Calculated properties

Q: What does hybrid DFT (HSE06) give for ordered YP0.25Sb0.75 in Cmmm?
A: The electronic density of states near the Fermi level (within about 0.2 eV) is 0.089 states/eV per atom.